Calculated properties

cubic scandium sesquioxide [No. 206], N_i; HSE (remark: the guest may have taken a host atom's site); r_min(N–Sc), charge state q = -3 1.98 Å